cubic ReO<sub>3</sub> (at 12 GPa) was studied in SOGGA (remark: without LO-TO splitting), where its highest zone-center phonon frequency equals 813 cm-1.
Within DFT (r2SCAN), ZrRh3 (space group Pm-3m) (on the lattice of TiRh3) (remark: without LO-TO splitting) is found to have a highest zone-center phonon frequency of 260 cm-1.